Computed values

| Formula | Symmetry | Functional | Spin splitting of the valence band [meV] | Valence-band spin-splitting strength α_v [eV Å] | Spin splitting Δ_CB [meV] | CB spin-splitting coefficient α [eV Å] |
|---|---|---|---|---|---|---|
| Ba4GeI4 | C2/m | r2SCAN+SOC | 0.00 | 0.00 | 0.00 | 0.00 |